DFT results

crystal, space group, case, method, remark, result
rhombohedral NaBa3BiO6, R-3c, -, "the study of doping limits (r2SCAN, against HSE06's band edges)", -, n-type doping limit (E_CBM − EF) -0.06 eV; EF − EV at the p-type doping limit 0.91 eV
LiIrZn2, Fm-3m, -, r²SCAN, -, compression modulus 132 GPa
orthorhombic Sr3Ni2Ga3, Cmcm, -, r²SCAN, -, crystal density 5.18 g/cm3; signed distance to the hull of all other phases (positive above) 74 meV atom⁻¹; cohesion energy 3.26 eV per atom; total DOS at the Fermi energy 0.51 per eV per atom
orthorhombic Ag2GeS3, Cmc2_1, -, a search for surface states (r2SCAN), -, calculated energy depth to which empty surface states extend into the bandgap 0.00 eV; calculated energy by which filled surface states extend into the bandgap 0.00 eV; calculated total in-gap energy width of surface states 0.00 eV
tetragonal BaAg3Si(2 0 1), P4/nmm, -, RPBE, -, nitrogen adsorption energy calculated with the RPBE functional 0.49 eV
rhombohedral RbNdS2, R-3m, -, HSE, 4f levels left out, calculated lowest direct bandgap 3.66 eV
rhombohedral Li2HfWO6, R3, -, HSE, -, V/N 10.6 Å³ per atom
GdNiGa2, Cmcm, (010) surface, r²SCAN, "on (010), with the saddle 0.18 eV below the gas", r²SCAN barrier height Eb for dissociative chemisorption of gaseous NH3 0.00 eV
BaTe3, P-421m, -, r²SCAN, -, V/N 36.2 Å³ per atom
Fe4Co8Ga3Ge, R-3m, -, r²SCAN, -, lowest antisite pair formation energy -0.08 eV
tetragonal TmNbSi(0 0 1), P4/nmm, -, r²SCAN, -, work function Φ 2.50 eV
trigonal NiCu2, P-3m1, -, GGA-PBEsol, -, rigidity modulus 76 GPa; modulus of elasticity in tension 201 GPa